Computed values

Ru-site Mn at the commensurate RuAl(110)/3C-SiC(111) heterointerface, Si-terminated on the SiC side, solute in place of Ru, 3.2 Å away from the interface plane, areal density one solute per 1.64 nm², 13:20 cell matching, rotation angle 16.1°, SiC in-plane strains of 0.8% and -1.3% / DFT (r2SCAN) (remark: not checked against measurements; an idealized interface, with no sites tried inside the SiC) / segregation energy E_seg (zero: solute substituting in bulk RuAl, negative: bound): 0.04 eV
Ni-for-Al substitution at the coincidence-site-lattice interface of RuAl(110) with O-terminated α-quartz SiO2(0001), interfacial solute density of one atom per 1.26 nm², 10:6 surface cells in coincidence at 0°, SiO2 side strained by 1.1% and -1% / DFT (PBEsol) (remark: not checked against measurements; an idealized interface, with no sites tried inside the SiO2; the partner has distorted; the interface was relaxed in a higher electronic state) / energy of the solute at its most stable segregation site minus that on a substitutional site in bulk RuAl: -0.40 eV
Mo substituting for Al at the Σ5 (210)[001] symmetric tilt grain boundary in CsCl-type RuAl, substituting on the most compressed Al site, one solute atom per 1.19 nm² / DFT (r2SCAN) (remark: not checked against measurements) / segregation energy E_seg (zero: solute substituting in bulk RuAl, negative: bound): 1.20 eV